Simulation summary

formula & space group & theory & bulk/shear modulus ratio & longitudinal speed of sound [km/s] & transverse speed of sound [km/s] & average speed of sound [km/s] & θ_D [K] & glass limit of κ_lat [W m⁻¹ K⁻¹] \\
\hline
C₁₂H₃₀IN₆NaO₆ & R3̄, rhombohedral & r²SCAN+rVV10 & 2.23 & 3.90 & 2.07 & 2.31 & 335 & 1.1 \\